Calculated properties

According to r2SCAN, Ir substituting for Sn in Sr2SnO4 (space group Cmce) (1 in 4) has a net spin moment of the cell of 1 μB and a largest spin moment on one atom of 0.549 μB. At the optPBE-vdW level, a neutral Sb antisite on the S site (next to 2 Sb and 1 Y) in K2YSbS4 (space group P2/m) (32 atoms per supercell) shows a net spin moment of the cell of 0.987 μB and a largest spin moment on one atom of 0.116 μB.